Calculated properties

| compound | space group | system | theory | remark | result |
|---|---|---|---|---|---|
| SrGeH6 | Fm-3m, no. 225 | - | rev-vdW-DF2 | - | ν_VRH 0.305; polycrystalline longitudinal elastic wave velocity vl 4.484 km/s; vt (polycrystal) 2.377 km/s; θD^el 309.9 K |
| MgHg3Se3Te | P3m1 | - | DFT (PBEsol) | without LO-TO splitting | highest optical phonon frequency at Γ 269 cm-1 |
| Fe2PtB2 | P4/mbm, no. 127 | - | SevenNet-0 (machine-learned potential) | doubtful: it relaxed to a cell whose proportions differ from the given one's by over 8% | lowest ω_opt(Γ) (< 0 if imaginary) -68.44 cm-1 |
| Pb6CdSTe6 | R3m | -1% biaxial strain in the (0001) plane | r2SCAN meta-GGA | - | volume 32.3 Å³ per atom |